With DFT-r2SCAN, we obtain for Au2PtMg5 in Pbam, orthorhombic a Pt 5d PDOS at E_F (states/eV/Pt atom) of 0.20 and an Au 5d PDOS at E_F (states/eV/Au atom) of 0.044.
Calculations on InAu6Ca in Amm2, orthorhombic with DFT-r2SCAN yield a mean net atomic charge of Ca from Bader analysis of 1.43 e, a mean net atomic charge of Au from Bader analysis of -0.38 e and a mean net atomic charge of In from Bader analysis of 0.85 e.
Calculations on the 121Sb Mössbauer spectrum of Ag2AuSbTe4 in P2/m with r²SCAN+rVV10 yield a Sb Mössbauer shift δ (w.r.t. InSb) of -5.31 mm/s, an electric quadrupole interaction parameter eQV_zz for antimony of -0.61 mm/s, a V_zz at the Sb nucleus of 1.40 ×10²¹ V/m² and a Sb-site field-gradient asymmetry parameter of 0.39.
Calculations on Cd3CaRb4Br12 in Im-3m, cubic with r²SCAN+rVV10 yield a first-neighbor distance r(Cd–Br) of 2.70 Å, a first-neighbor distance r(Ca–Br) of 2.80 Å and a first-neighbor distance r(Rb–Br) of 3.89 Å.
With DFT-r2SCAN, we obtain for SnNi3La3 in P63/m, hexagonal a mean net atomic charge of La from Bader analysis of 1.23 e, a mean net atomic charge of Ni from Bader analysis of -0.67 e and a mean net atomic charge of Sn from Bader analysis of -1.69 e.
With DFT-r2SCAN, we obtain for MgPt6Ge in P4/mmm an unscreened Drude plasma frequency ħω_p of 4.40 eV, a lowest bulk plasmon energy of 20.76 eV, a solar-weighted absorptance of an optically thick sample of 40 %, a luminous transmittance T_lum for a 10 nm thin film of 12 %, a width of the hyperbolic region of 0.00 eV and an average interband ε₂ between 800 and 2500 nm of 25.
Calculations on Ga3CuLa in I4mm, tetragonal with DFT-r2SCAN yield a C11 of 146 GPa, a C12 of 41.9 GPa, a C13 of 68.0 GPa, a C33 of 133 GPa, a C44 of 61.5 GPa and a C66 of 53.6 GPa.
With DFT-r2SCAN, we obtain for WY2O6 in P212121, orthorhombic an electron occupation of the 4d subshell per yttrium atom of 1.1, a mean energy of the filled yttrium 4d states measured from the valence band edge of -2.62 eV, an electron occupation of the 5d subshell per tungsten atom of 3.0, a mean energy of the filled tungsten 5d states measured from the valence band edge of -4.13 eV, an electron occupation of the 2p subshell per oxygen atom of 4.9 and a mean energy of the filled oxygen 2p states measured from the valence band edge of -2.00 eV.
Calculations on MnCrVTi in P4mm, tetragonal with DFT-r2SCAN yield a compression modulus of 83 GPa.
With r²SCAN+rVV10 shifted to the HSE06 gap, we obtain for vendidaite (Al2(SO4)(OH)3Cl·6H2O) a photon energy at which the direct absorption coefficient reaches 1 μm⁻¹ of 7.56 eV, a computed onset–gap separation (E_onset − E_gap) of 0.21 eV, a photon energy at which the direct absorption coefficient reaches 10 μm⁻¹ of 9.00 eV, an α at 589 nm (direct transitions only) of 0.00 per μm and an ideal solar cell efficiency for a 0.5 μm thick absorber with direct absorption only of 0.0 %.
Calculations on NaLiNiPO4F in P21/c, monoclinic with r²SCAN+U yield a C46 of 2.7 GPa.
Calculations on Ga6PdY in P4/mmm, tetragonal with DFT-r2SCAN yield an Y 4d PDOS at E_F (states/eV/Y atom) of 0.38, a Pd 4d PDOS at E_F (states/eV/Pd atom) of 0.11, a Ga 4s PDOS at E_F (states/eV/Ga atom) of 0.071 and a Ga 4p PDOS at E_F (states/eV/Ga atom) of 0.19.
Calculations on Rh2ScSb in P4/mmm, tetragonal with DFT-r2SCAN yield a total DOS at the Fermi energy calculated with SOC of 0.75 per eV per atom.
With DFT-r2SCAN, we obtain for Ga3AcSr in Cmcm, orthorhombic a V/N of 28.1 Å3/atom.
With DFT-r2SCAN, we obtain for Zn2RuPa in P21/m, monoclinic an unscreened Drude plasma frequency ħω_p of 2.60 eV, an unscreened plasma energy (minimum over polarisation directions) of 2.13 eV, a lowest bulk plasmon energy of 14.66 eV, a solar-weighted absorptance of an optically thick sample of 45 %, a luminous transmittance T_lum for a 10 nm thin film of 19 % and a width of the hyperbolic region of 0.00 eV.
Calculations on Pt8Ni2Ti in C2/m, monoclinic with DFT-r2SCAN yield a total DOS at the Fermi energy calculated with SOC of 0.91 per eV per atom and a cohesive energy with SOC of 5.36 eV/atom.